crystal & space group & theory & energy of formation [eV/atom] & measured \\
\hline
MgCu2 & Fd-3m & revPBE & -0.14 & formation enthalpy = -33.55 kJ/mol (298 K) \\
anti-ReO3 tricopper nitride & - & revTPSS & 0.45 & formation enthalpy = 17.78 kcal/mol (298 K) \\